Computed values

- LaBr (P6₃/mmc): r2SCAN meta-GGA room-temperature resistivity 24.8 μΩ cm
- Ca₃BiF₄ (P4/mmm): the learned potential PET-MAD, at its own relaxed structure and not DFT's equilibrium volume predicted by a machine-learned interatomic potential 17.79 A^3/atom, MLFF-predicted E_form after MLFF relaxation -3.441 eV per atom, machine-learned force field energy above the hull of competing phases at MLFF-optimised geometries -8 meV/atom
- RbNa₂Nb₃O₉ (Cm): r2SCAN+rVV10 calculated direct gap E_g^dir 2.85 eV
- K4Si3B3O12Cl (P-43n): r2SCAN+rVV10 volume 13.9 A^3/atom